{"compound": "monoclinic ZrO2", "space_group": "P2_1/c", "system": "Ta_Zr-Cl_O complex, charge 0, spin 1, on the O site with 3 Zr at a mean 2.09 Å, about C1 symmetry, nucleus: Zr with 6 O at 2.03 to 2.26 Å and 1 Cl at 2.61 Å, 3.63 Å from the atom with the most spin", "method": "r2SCAN on HSE06 geometries", "remark": "not checked against measurements; the sign means little, as η is near 1", "CQ(⁹¹Zr) [MHz]": -35.9}